Task: estimate the DFT (LDA) result for a substitutional germanium impurity at the nitrogen site (Ge_{N}) (site 4 of 6) in MoN3Sr [P1, No. 1] (1 in 18).
Answer: net spin moment of the cell 0.927 μB and largest spin moment on one atom 0.245 μB

Task: estimate the WC result for Zr2VGe6 [C222] (remark: doubtful: it includes the strain energy of another functional's geometry).
Answer: energy of formation -0.47 eV/atom

Task: estimate the r²SCAN+rVV10 result for a (11-20) slab of CoF6Os [R-3, No. 148] (5.2 Å film).
Answer: net moment 0.88 μB/atom

Task: estimate the DFT-PBEsol result for Ti4Co3 [P63/m].
Answer: energy of formation -0.29 eV/atom